| Formula | Symmetry | System | Method | Remark | Result |
|---|---|---|---|---|---|
| InP(110) (clean surface) | - | O atom (bonded to H and C, and to In of the surface) of intact adsorbed iPrOH, surface coverage 0.68 nm⁻² | HSE06 ΔSCF on r²SCAN+rVV10 geometries | its lab check passed, but had no case like this | binding energy Eb of the oxygen 1s level with respect to the vacuum level of the surface without adsorbates (calibrated to one measured line) 537.82 eV |
| beta-Ga2O3 | C2/m | S on O's site next to a vacancy of Ga, on the Ga site with 4 O neighbours at a mean 1.84 Å and the O site with 3 Ga neighbours at a mean 1.91 Å, net spin 0 μB at charge -1 and 1 μB at charge -2, in a metastable form at charge -1 | HISS | the same atoms are lower as another defect; a lower electronic state was found; one charge is never the lowest (negative U); one vibration describes it poorly; from an extrapolated curve; such values missed their lab check | electron–phonon coupling strength (Huang–Rhys factor) in charge state -2, from the geometry of charge state -1 88 |
| AlH2(CH3) adspecies on the Al termination of Ni2Al3(10-11) | - | - | rev-vdW-DF2 | this method missed its lab check | adsorption energy, with more negative values meaning stronger binding -2.30 eV; formation energy, ΔE_form, using solid Al, CH4 gas and H2 gas as references -0.72 eV |
| GaAs(110) (clean surface) | - | C atom (bonded to 3 H and N; one of 8 alike) of intact adsorbed Ti(NMe2)4, surface coverage 0.74 nm⁻² | r²SCAN ΔSCF on r²SCAN+rVV10 geometries | its lab check passed, but had no case like this | binding energy Eb of the carbon 1s level with respect to the vacuum level of the surface without adsorbates (calibrated to one measured line) 291.20 eV |
| fluorinated monoclinic HfO2(-111), with 18.3 F per nm² | - | Si atom (bonded to O and 3 C) of intact adsorbed SiMe3(OMe), coverage 0.76 per nm² | HSE06 ΔSCF on r²SCAN+rVV10 geometries | not checked against measurements; the surface is metastable, as it has a lower form; a bond of the surface opens | core-level Si 2p3/2 binding-energy shift (relative to Si bonded to O and 3 C in gaseous SiMe3(OMe)) 1.88 eV |
| pristine hexagonal La2O3(0001) | - | reaction LaCl3(py)* + 3 H* (on O) → La vacancy holding 3 H + LaCl3(py)(g) (py = pyridine) at a top La atom (originally bonded to 6 O), 1.20 nm² supercell | RPBE//r²SCAN+rVV10 | not checked against measurements; a state may be metastable | energy cost of releasing the etch product from the surface into the gas phase 0.85 eV |
| amorphous In-Zn-O with In:Zn = 1:2 | - | Zn atom (neighbours O at 2.00, 2.02 and 2.06 Å; H at 1.61 Å; nearest metal Zn at 3.07 Å; 1.61 Å from the defect) at an O vacancy with one H 2.4 Å away (charge -1; as H on metal; the missing O was bonded to 2 In and 2 Zn; the metals nearest to the vacant site are In at 1.8 Å, Zn at 2.2 Å, In at 2.4 Å, Zn at 2.4 Å and Zn at 3.5 Å) | LAK ΔSCF on r²SCAN geometries | not checked against measurements; a learned potential made the glass; it may ionize in a larger cell; metals trap two of the electrons, and in HSE06 such forms are almost never as stable as charge +1; without the cell's charged background, about 0.2 eV higher per unit of positive charge | ΔEB(Zn 2p) with respect to the pristine-film Zn average 0.04 eV |
| adsorbate-free Si(100) with tilted dimers in a p(2×2) arrangement | - | gain peak (mostly the N-C stretch of CH3 bonded to N; the lower in wavenumber of 2 such) in the infrared difference spectrum (after less before, reacting groups only, field normal to the surface, 20 cm-1 line width) of the step Hf(NEtMe)4 → Hf(NEtMe)3* + NEtMe*, 1.2 nm² surface cell | r²SCAN+rVV10 | not checked against measurements; the product may have lower forms | IR intensity gained per cell (single-line equivalent at equal height) 9.7 km/mol |
| gaseous Sn(iPr) | - | name: isopropyltin | binary-encounter-Bethe (BEB) theory on G0W0 levels//ωB97X-D3(BJ) | this method missed its lab check | σ_max (total electron-impact ionization) 14.4 Å² |
| trigonal ditungsten carbide | No. 162 | point defect Ir_W | r²SCAN | not checked against measurements | solution energy of Ir relative to bulk Ir and bulk W 1.12 eV |
| rupture of the Si–N linkage upon HF2⁻ attack on SiF3–N(SiH3)2 (a molecular model of silicon nitride) in aqueous media | - | 2 additional explicit H₂O, etchant at 1 mol L⁻¹, associative reaction path | r²SCAN-D4/SMD//B3LYP-D4 | this method missed its lab check | relative Gibbs energy of intermediate 3 (adduct, 25 °C, separated reactants = 0) -67.1 kJ mol⁻¹; ΔG‡ of TS4 (Si–N bond scission) measured from the separated reactants at 25 °C -56.4 kJ mol⁻¹; G(product complex) − G(separated reactants) at 25 °C -78.9 kJ mol⁻¹ |
| amorphous phase of Zn2SiO4 | - | reaction Zn-O + HCl → Zn-Cl + H-O of one molecule with one Zn-O bond, at a 1.95 Å Zn–O bond taken as representative, attacked Zn coordinated to 4 O, leaving O to 1 Si and 2 Zn at angles of 109° and 135° to the bond, FS | r²SCAN+rVV10 | a learned potential made the glass; other bonds change too; the molecule falls apart with no barrier | distance of the departing oxygen atom from the attacked zinc atom 2.92 angstrom; Zn(attacked)–Cl(molecule) distance 2.35 angstrom; internuclear distance r from the transferred H to the Cl of the attacking molecule 2.68 angstrom; distance between the leaving O and the transferred H 1.00 angstrom |